{"compound": "P-4m2 phase of GaAlAs2 with silicon substituted for 6.25% of its gallium atoms (6.8×10²⁰ dopants per cm³)", "system": "chemically ordered alloy, periodic neutral impurities, r2SCAN lattice of the undoped host, spin-orbit coupling neglected", "method": "HSE06 on r2SCAN geometries", "remark": "this method missed its lab check; the sampled k-points may miss some valleys", "rise of the absorption edge (undoped host with as many electrons in jellium) [eV]": 0.335, "optical effective mass (undoped host with as many electrons in jellium) [m_e]": 0.323, "unscreened plasma energy (undoped host with as many electrons in jellium) [eV]": 1.71}
{"compound": "In0.5Ga0.5As(110) with an overlayer of Al2O3", "system": "As atom (bonded to 2 Ga at 2.44 to 2.47 Å and 1 In at 2.63 Å; 1.6 Å from the defect's centre; 0.6 Å into the In0.5Ga0.5As from the interface) at an As dangling bond (backed by two Ga and one In) with added F (charge -2; 1.7 Å into the In0.5Ga0.5As from the interface) in a stack", "method": "r2SCAN ΔSCF on HSE06 geometries", "remark": "atoms' shifts narrowly missed their lab check; one small model of the interface; the alloy is an ordered stand-in; the passivant doesn't stay bonded at the defect; the defect has rebonded away from its first site", "core-level As 3d binding-energy shift (relative to the mean line inside the In0.5Ga0.5As without the defect) [eV]": -0.84}
{"compound": "CoCp(CO)2 adsorbed on Co/Si-terminated CoSi(100) precovered with 15.4 H per nm²", "system": "1.56 nm² cell", "method": "rev-vdW-DF2", "remark": "this method missed its lab check on clean surfaces", "adsorption energy (negative if bound) [eV]": -1.46, "change in adsorption energy from the clean surface (positive if weaker) [eV]": 0.76}
{"compound": "Ni2Si", "space_group": "Pnma", "system": "free-standing 0.81 nm diameter [100] nanowire, 24 atoms per repeat, as Ni16Si8, 300 K, current along the wire", "method": "RPBE on rescaled r2SCAN geometries", "remark": "not checked against measurements; partly reconstructed from the ideal cut; very sensitive to the Fermi level", "ballistic conductance [G₀]": 2.51, "ballistic conductance per cross-sectional area [×10¹⁵ S/m²]": 0.361, "ratio to the bulk's ballistic conductance per area": 0.548, "ratio to the bulk's conductivity (at the same constant relaxation time)": 0.307}
{"compound": "2H-WSe2 (P63/mmc) with 6.25% of the Se atoms replaced by O (2.0×10²¹ cm⁻³)", "system": "bulk layered material, ordered neutral dopants, lattice constants fixed at pristine r2SCAN+rVV10 values, SOC neglected", "method": "r2SCAN on r2SCAN+rVV10 geometries", "remark": "the same calculation in HSE06 missed its lab check; other states lie between the host-like edges", "theoretical change in the band gap on doping (between the host-like band edges) [eV]": -0.040}
{"compound": "baddeleyite-type HfO2", "system": "magnesium-for-hafnium substitution adjacent to a sulfur-for-oxygen substitution, charge +1, spin 1/2, on the O site with 3 Hf at a mean 2.08 Å, about C1 symmetry, nucleus: O with 4 Hf at 2.12 to 2.37 Å, 3.14 Å from the atom with the most spin", "method": "DD-PBE0 on HSE06 geometries", "remark": "this charge is never the stable one", "isotropic ¹⁷O hyperfine coupling a [MHz]": -5.81, "axial ¹⁷O hyperfine coupling b (A∥ = a + 2b) [MHz]": -4.14, "quadrupole coupling eQVzz/h of ¹⁷O [MHz]": -1.03, "net spin on the atom (in its Voronoi cell) [electrons]": 0.029}
{"compound": "amorphous SiOₓ with x = 1.5 (modelled as Si44O66)", "system": "reaction Si-O + NH3 → Si-NH2 + H-O of one molecule with one Si-O bond, at one 1.63 Å bond picked for a low product, with the attacked Si bonded to 4 O, and the leaving O to 2 Si at an angle of 153° to the bond, at the transition state", "method": "r2SCAN+rVV10", "remark": "the glass is a bond-switching model", "imaginary wavenumber with the rest of the glass held still [cm-1]": 180, "distance from the attacked Si to the leaving O [Å]": 2.42, "distance from the attacked Si to the molecule's N [Å]": 1.84, "distance from the molecule's N to the transferred H [Å]": 1.09, "distance from the leaving O to the transferred H [Å]": 1.52}
{"compound": "BAs (F-43m) with a substitutional magnesium concentration of 2.3×10²¹ cm⁻³ (6.25% of the boron sublattice)", "system": "without spin-orbit coupling, periodic arrangement of neutral dopant atoms, undoped bulk r2SCAN cell dimensions", "method": "TASK on r2SCAN geometries", "remark": "the same calculation in HSE06 missed its lab check", "optical effective mass (undoped host with as many holes in rigid bands) [m_e]": 0.342, "unscreened plasma energy (undoped host with as many holes in rigid bands) [eV]": 3.03}
{"compound": "corundum (Al2O3)", "system": "osmium-for-aluminum substitution, charge +3, spin 1, about C1 symmetry, nucleus: O with 3 Al at 1.92 to 2.13 Å and 1 Os at 1.96 Å, 1.96 Å from the atom with the most spin", "method": "r2SCAN on HSE06 geometries", "remark": "in a test radical the isotropic part was over 25% off the all-electron value", "isotropic ¹⁷O hyperfine coupling a [MHz]": -6.53, "axial ¹⁷O hyperfine coupling b (A∥ = a + 2b) [MHz]": 3.82}
{"compound": "Mo3Si", "space_group": "Pm-3n, cubic", "system": "N bound to the Mo vacancy, N coordination: 1 Si + 3 Mo, vacancy E_f included, N ref.: NH3 with H2 evolved, Mo ref.: pure element", "method": "r2SCAN", "remark": "not checked against measurements", "solution energy (without zero-point energy) [eV]": 3.84, "solution energy (with zero-point energy) [eV]": 3.39}
{"compound": "Hf0.5Zr0.5O2 in the polar orthorhombic Pca2_1 structure with Gd replacing 6.25% and Si replacing 3.12% of the cations, charge-balanced by vacancies on 1.56% of the O sites", "system": "fully relaxed Zr15Hf14Gd2SiO63 supercell, one special quasi-random structure", "method": "r2SCAN+rVV10", "remark": "not checked against measurements", "Hill bulk modulus [GPa]": 205, "Hill shear modulus [GPa]": 94}
{"compound": "SiBrN(CH3)2* on Si-terminated HfSi(210) (cell axes b < c < a)", "method": "RPBE//rev-vdW-DF2", "remark": "the same calculation in rev-vdW-DF2 missed its lab check", "formation energy (against CH4(g), NH3(g), SiH4(g), HBr(g) and H2(g)) [eV]": 0.89}